At the r2SCAN meta-GGA level, Cd substituting for Si in Si [Ia-3] (1 in 64) shows a calculated gap between filled and empty levels of 0.000 eV.

According to HSE06 hybrid DFT, CaYAl2Si2 [C2/m] has a density of states within about 0.4 eV of the Fermi level of 0.319 states/eV per atom.

According to r2SCAN meta-GGA, NiGeP3 [Cc] has a shortest distance between two atoms of 2.215 Å.

At the PET-OMAD-S (machine-learned potential) level, Mg3Y3Au2Cu [P-62m] shows a volume of 21.6 Å³/atom.